* atomic I adsorbed on Ni/Si-terminated NiSi(111) precovered with 1.9 (EtCp) per nm², 1.54 nm² cell: RPBE//rev-vdW-DF2 (remark: the same calculation in rev-vdW-DF2 missed its lab check on clean surfaces) adsorption energy E_ads (negative = bound) -2.42 eV